lithium oxychloride (Li3OCl) (Pm-3m, #221) was studied in r2SCAN, where its net magnetic moment μ equals 0.00 Bohr magnetons per atom.
Within r2SCAN, Zr2Ni3Al5 (Cmc21) is found to have a shear modulus of elasticity of 73 GPa and a Young's modulus E of 186 GPa.
Within r2SCAN, TmNi3Ga2 (P6/mmm) is found to have a D_calc of 9.33 g cm⁻³, a decomposition energy (negative if stable) of 10 meV/atom and a total DOS at the Fermi energy of 0.44 per eV per atom.
Within r2SCANh, Cu2CdSiSe3S (Cm, #8) is found to have a V/N of 21.5 Å3/atom.
ScTiSn (I4/mmm) was studied in r2SCAN, where its formation energy from the elements equals -0.57 eV per atom.
NiV15Si8O56 (R3) was studied in r2SCAN, where its formation energy from the elements equals -2.47 eV per atom.
Within r2SCAN, Mg2ZnS3 (Cmc2_1, #36) is found to have a V/N of 21.6 Å3/atom.
YPt3Al2 (Imma, #74) was studied in r2SCAN, where its D_calc equals 11.59 g cm⁻³, its decomposition energy (negative if stable) equals 76 meV/atom, its atomisation energy per atom equals 5.91 eV per atom and its total DOS at the Fermi energy equals 0.30 per eV per atom.